Simulation summary

| Crystal | Space group | System | Method | Remark | Result |
|---|---|---|---|---|---|
| m-HfO2 | - | lanthanum atom occupying a hafnium lattice site (LaHf), charge state -1, free-carrier scattering neglected, defect concentration 1 × 10²⁰ cm⁻³, directionally averaged | r2SCAN + T-matrix and Boltzmann transport | this method missed its lab check on dopants that give free carriers; the defect's scattering is probably a little low; the host's anharmonic force constants fit less well than usual | lattice thermal conductivity at 200 K 16.0 W/(m K); lattice thermal conductivity at 400 K 8.33 W/(m K); lattice thermal conductivity at 600 K 5.82 W/(m K) |
| InGaZnO4 in a low-density amorphous state at 4.75 g/cm³ | - | Zn atom (neighbours O at 1.85, 1.89 and 1.90 Å; nearest metal Ga at 2.88 Å; 2.46 Å from the defect) at an O vacancy (charge +2; the missing O was bonded to 1 In, 1 Ga and 1 Zn; nearest metals In at 2.4 Å, Zn at 2.5 Å, Ga at 3.0 Å, Ga at 3.4 Å and Zn at 3.8 Å) | LAK on r2SCAN geometries | such values missed their lab check; a learned potential made the glass; includes a lasting rearrangement of the glass | quadrupole coupling C_Q of ⁶⁷Zn 54.6 MHz; field-gradient asymmetry η 0.15 |
| Mn-doped polar orthorhombic Hf0.5Zr0.5O2 (Pca2₁) with Mn on 6.25% of cation sites and charge-compensating vacancies on 3.12% of O sites | - | zero stress, one Hf15Zr15Mn2O62 SQS supercell, coherent switching, oxygen moving across the cation planes, Pbcm pathway | r2SCAN+rVV10 | - | volume per cation site (at the transition state) 32.93 Å³; calculated band gap (at the transition state) 2.27 eV |
| α-quartz SiO2 | P3221 | Cu on Si's site, charge +1, spin 2, about C2 symmetry, nucleus: Si with 4 O at 1.59 to 1.69 Å, 3.36 Å from the atom with the most spin, mean of 2 alike | DD-PBE0 on HSE06 geometries | a lower, rearranged state exists; the isotropic part lacks core polarization | isotropic ²⁹Si hyperfine coupling a 8.64 MHz; axial ²⁹Si hyperfine coupling b (A∥ = a + 2b) -0.33 MHz |
| the reaction CH3CH2CH2CH2* → CH3CH2CH2CH* + H* on Si-terminated tetragonal WSi2(112) | - | - | RPBE//rev-vdW-DF2 | the barrier may be too low, as DFT didn't follow the whole path | activation barrier from the adsorbed reactant 1.72 eV |
| cubic diamond (C) | - | lanthanum at a substitutional site (LaC), charge state -1, free-carrier scattering neglected, defect concentration 1 × 10²⁰ cm⁻³ | PBEsol (partly with r2SCAN force constants) + T-matrix and Boltzmann transport | the same calculation in r2SCAN missed its lab check on dopants that give free carriers; from a small supercell, whose images affect the defect strongly | lattice thermal conductivity at 300 K (with only the defect's mass change) 513 W/(m K); lattice thermal conductivity at 300 K (with only the defect's force-constant change) 528 W/(m K) |
| H-passivated Si(001)-(2×1) with nonrebonded SB step edges | - | reaction Si3H8(g) + H* → SiH3* + Si2H6(g) (exchange with a surface group; the molecule's Si atom gives one of its own H atoms to the leaving group, and takes the surface's) at a surface Si atom at a step's edge, A = 4.73 nm² per surface cell | r2SCAN+rVV10 | not checked against measurements | adsorption energy before reaction (negative if bound) -0.35 eV; reaction energy (from the separated reactants to the separated products) -0.08 eV; reaction energy (from the separated reactants to the adsorbed products, before desorption) -0.34 eV; desorption energy of the gaseous product 0.26 eV |
| fluorinated wurtzite ZnO(10-10), with 11.9 F per nm² | - | reaction Zn* + F* + HI(g) → ZnI* + HF(g) at a top Zn atom (originally bonded to 4 F and 1 O), 1.34 nm² cell | RPBE//r2SCAN+rVV10 | not checked against measurements; the surface is metastable, as it has a lower form | reaction energy of the ligand's uptake -0.53 eV |
| ML CuInP2S6 (CuInP2S6 prototype) | - | biaxial strain ε = -1%, optimized from a polar starting geometry, P↑ | HSE06 on r2SCAN+rVV10 geometries | not checked against measurements | valence band maximum relative to the vacuum above (at Γ) -6.494 eV; conduction band minimum relative to the vacuum above (at Γ) -3.548 eV |
| gas-phase ion-pair formation e⁻ + HfF(NMe2) → HfF⁺ + NMe2⁻ + e⁻ | - | - | r2SCAN-D4//ωB97X-D3(BJ) | not checked against measurements | thermochemical threshold energy at 0 K 10.29 eV |
| β-SiC | - | boron atom occupying a silicon lattice site (BSi), 3C polytype, charge 0, spin 1/2, about C3v symmetry, nucleus: Si with 4 C at 1.88 to 1.91 Å, 4.9 Å from the atom with the most spin, mean of 3 alike | r2SCAN on HSE06 geometries | - | net spin on the atom (in its Voronoi cell) 0.009 electrons |
| wurtzite-type AlN doped with calcium on 4.17% of the cation sites and oxygen on 4.17% of the anion sites | - | zero external stress, random alloy modelled by one Al46Ca2N46O2 SQS | DFT-PBEsol | - | longitudinal sound speed along c at open circuit 10.40 km/s |
| Si2N2O | Cmc21 | Fe on Si's site, charge 0, spin 2, about C1 symmetry, nucleus: Si with 1 O at 1.61 Å and 3 N at 1.72 to 1.73 Å, 3.01 Å from the atom with the most spin | PBEsol on HSE06 geometries | - | net spin on the atom (in its Voronoi cell) 0.019 electrons |
| TiSi2 | Fddd | Ru migration by the vacancy mechanism, on Ti's site, paired with a vacancy of Ti, axes a < b < c | optB86b-vdW on r2SCAN geometries | not checked against measurements | solute-vacancy binding energy (positive if they attract) 0.36 eV |
| HfSiO4 | I41/amd, No. 141 | antisite silicon on the hafnium sublattice (SiHf), charge -1, spin 1/2, about C1 symmetry, nucleus: Si with 3 O at 1.74 to 1.78 Å, part of the defect and with the most spin | r2SCAN on HSE06 geometries | the isotropic part lacks core polarization | isotropic ²⁹Si hyperfine coupling a -2598 MHz; axial ²⁹Si hyperfine coupling b (A∥ = a + 2b) -49.1 MHz |
| β-Ga2O3 | C2/m | interstitial N, charge +2, spin 1/2, about C1 symmetry, nucleus: O with 1 N at 1.35 Å and 2 Ga at 2.00 to 2.21 Å, 1.35 Å from the atom with the most spin | r2SCAN on HSE06 geometries | - | quadrupole coupling eQVzz/h of ¹⁷O -11.9 MHz; net spin on the atom (in its Voronoi cell) 0.141 electrons |
| sapphire (Al2O3) | - | yttrium atom occupying an aluminum lattice site (YAl), lowest-energy configuration for each charge state | DFT-HSE06 | not checked against measurements | transition level above valence band (+1/0) 0.41 eV; pressure coefficient of the transition level's height above the valence band (+1/0) -7 meV/GPa; pressure coefficient of the transition level's depth below the conduction band (+1/0) 59 meV/GPa |
| isolated slab with 8 metal-atom layers built from bulk P42/nmc ZrO2 in the (112) orientation | - | hkl in the 3.6 × 3.6 × 5.2 Å cell setting, 5 H2O/37 Å² adsorbed on each face | r2SCAN+rVV10 | this method missed its lab check; it may have no barrier to the lower form; only metastable | surface energy (mean of both faces, relative to the crystal and free H2O at 0 K) -0.84 J/m²; energy change from the bare film (per H2O taken up, negative if favorable) -1.284 eV |
| amorphous In-Zn oxide (In:Zn = 5:1) | - | In atom (bonded to 5 O at 1.99 to 2.23 Å), defect-free, quenched sample 2 | r2SCAN with semicore states | such values missed their lab check, which had only other elements; a learned potential made the glass | quadrupole coupling C_Q of ¹¹⁵In -128 MHz |
| dissociation of adsorbed OCH(O)NCHO into adsorbed OCHNCHO and O on Cu(111) | - | - | RPBE//rev-vdW-DF2 | - | activation barrier from the adsorbed reactant 0.34 eV |
| self-trapped holes (peroxide, charge state +2) in amorphous Ga-Zn-O (Ga:Zn = 5:1) | - | on atoms within a few Å of an O site at the top of the valence band, originally bonded to Ga at 1.86 Å, Zn at 1.96 Å, Zn at 1.97 Å, Ga at 2.14 Å | DD-PBE0 | a learned potential made the glass; not checked against measurements, and a related check on crystals missed; a single hole may be bound too weakly; one site in one model | effective correlation energy U -0.35 eV |
| (2×1) Si0.5Ge0.5(100) with one hydrogen atom chemisorbed on each atom of the surface dimers | - | etch step (*GeH)(*Si)2SiH + HF(g) → (*Si)2SiHF + *GeH2 (HF breaking the Si-Ge dimer bond), scission of the 2.46 Å bond at the Si center initially coordinated by one H (1.49 Å), two Si (2.35, 2.36 Å) and one Ge (2.46 Å), 1.22 nm² cell | HSE06-D3(BJ)//r2SCAN+rVV10 | its k-points omit Γ, so the gap may be too wide; one random arrangement of the alloy | calculated gap of the thin slab with its surface states (before the step) 2.07 eV; highest occupied level of the slab (before the step, relative to vacuum) -5.26 eV; lowest unoccupied level of the slab (before the step, relative to vacuum) -3.19 eV; calculated gap of the thin slab with its surface states (at the transition state) 1.94 eV; calculated gap of the thin slab with its surface states (with the products adsorbed) 2.11 eV |
| GaSb-I | - | boron atom occupying an antimony lattice site (BSb) | DFT-HSE06 | - | distance from the B atom to its nearest neighbour, Ga (charge -2) 2.13 Å; displacement of the B atom from the lattice site (charge -2) 0.04 Å |
| β-Si3N4 | P63/m, No. 176 | gallium atom occupying a silicon lattice site (GaSi), charge 0, spin 1/2, about Cs symmetry, nucleus: N with 3 Si at 1.74 to 1.76 Å, 2.82 Å from the atom with the most spin, mean of 2 alike | DFT-HSE06 | - | principal ¹⁴N hyperfine value (smallest in size) 1.23 MHz; principal ¹⁴N hyperfine value (middle in size) 1.24 MHz; principal ¹⁴N hyperfine value (largest in size) 18.5 MHz; core-polarization part of the isotropic ¹⁴N hyperfine coupling -5.61 MHz |